Simulation summary

AlO4W (Immm) / hybrid DFT (HSE06) / calculated direct band gap: 2.40 eV / calculated Eg^SOC: 2.26 eV
F4LiLu (I41/amd) / DFT (r2SCAN) / calculated direct band gap: 7.66 eV; vs measured: F4LiLu (scheelite, I41/a): band gap = 11.0 eV
spinel Co2MgO4 / hybrid DFT (HSE06) / calculated direct band gap: 4.17 eV
AsBaHMg (P4/nmm) / hybrid DFT (HSE06) / calculated direct band gap: 2.10 eV
BiO6PbYZr (Pc) / hybrid DFT (HSE06) / calculated direct band gap: 2.87 eV
TlAgSc2Te4 (Cmcm) / hybrid DFT (HSE06) / calculated direct band gap: 0.98 eV
CaI2 (P-3m1) / hybrid DFT (HSE06) / calculated direct band gap: 5.20 eV
AlBr6Sc (C2) / r2SCAN+rVV10 / calculated direct band gap: 3.35 eV
Ag3PSe4 (P-43m) / hybrid DFT (HSE06) / calculated direct band gap: 1.02 eV / theoretical density: 5.42 g/cm³ / decomposition energy ΔEd (compound minus competing phases): 58 meV/atom
O2Ti (P-31m) / hybrid DFT (HSE06) / calculated direct band gap: 3.50 eV / theoretical density: 4.34 g/cm³ / decomposition energy ΔEd (compound minus competing phases): 88 meV/atom; vs measured: O2Ti (anatase, I41/amd): smallest direct gap = 3.5 eV; O2Ti (phase not stated): density = 4.25 g/cm³ (theoretical density)
MoO8Ta2 (Cmm2) / hybrid DFT (HSE06) / calculated direct band gap: 2.86 eV
GaKO2 (Ima2) / r2SCAN+rVV10 / calculated direct band gap: 3.57 eV
HoNb3O6 (Cm), no spin / DFT (r2SCAN) (remark: 4f levels left out) / calculated direct band gap: 1.71 eV
Ge3O8Sr2 (P-3) / DFT (r2SCAN) / calculated direct band gap: 4.08 eV
Ni2O6SeZn (R-3) / r2SCAN+U / calculated direct band gap: 1.53 eV
BaPtP2O7 (Pnna) / hybrid DFT (HSE06) / calculated direct band gap: 4.29 eV / calculated Eg^SOC: 4.18 eV
Al2As4Ca3 (C2/c) / hybrid DFT (HSE06) / calculated direct band gap: 1.73 eV / theoretical density: 3.60 g/cm³ / decomposition energy ΔEd (compound minus competing phases): -20 meV/atom; vs measured: density = 3.71 g/cm³ (X-ray density, X-ray diffraction)
F4H2KMg2Na (Cmmm) / hybrid DFT (HSE06) / calculated direct band gap: 6.95 eV
Cu3GaIn2Se6 (C2) / hybrid DFT (HSE06) / calculated direct band gap: 0.95 eV / calculated Eg^SOC: 0.87 eV
O6PoTi2 (C2/m) / r2SCANh / calculated direct band gap: 3.23 eV / calculated Eg^SOC: 1.71 eV / theoretical density: 6.01 g/cm³ / decomposition energy ΔEd (compound minus competing phases): 14 meV/atom
MgPtSi6 (R-3) / DFT (r2SCAN) / calculated direct band gap: 0.70 eV
BeS2Zn (I-42d) / DFT (r2SCAN) / calculated direct band gap: 3.56 eV
As4GaLi (P21/c) / hybrid DFT (HSE06) / calculated direct band gap: 1.62 eV
6H-SiC (P63mc) / hybrid DFT (HSE06) / calculated direct band gap: 4.13 eV / theoretical density: 3.24 g/cm³ / decomposition energy ΔEd (compound minus competing phases): -276 meV/atom; vs measured: density = 3.2 g/cm³ (α (6H)); SiC (3C, F-43m): smallest direct gap = 6.0 eV (298 K)
NaNbO2 (P63/mmc) / hybrid DFT (HSE06) / calculated direct band gap: 2.41 eV
InSbSe2Te (R3m) / hybrid DFT (HSE06) / calculated direct band gap: 0.90 eV
BaGa3Ge15In5Sr3 (R3) / hybrid DFT (HSE06) / calculated direct band gap: 0.67 eV
Na3O24Rh5Sm5Ta3 (P21/m) / hybrid DFT (HSE06) (remark: 4f levels left out) / calculated direct band gap: 2.44 eV
RaCeN2 (Cm) / r2SCANh / calculated direct band gap: 1.22 eV / theoretical density: 8.45 g/cm³ / decomposition energy ΔEd (compound minus competing phases): 37 meV/atom
Lu4O14Sn3Ti (R-3m) / hybrid DFT (HSE06) / calculated direct band gap: 4.60 eV
Al2O7Si2 (C2/m) / hybrid DFT (HSE06) / calculated direct band gap: 7.30 eV
MnGa2GeN4 (I-42m) / hybrid DFT (HSE06) / calculated direct band gap: 2.39 eV / calculated Eg^SOC: 2.37 eV